First-principles data

With DFT-r2SCAN, we obtain for Cr2NbCN2 (No. 156) (constrained to the NbW2CN2 lattice) (remark: doubtful) a density of states within about 0.2 eV of the Fermi level of 0.446 states/eV per atom.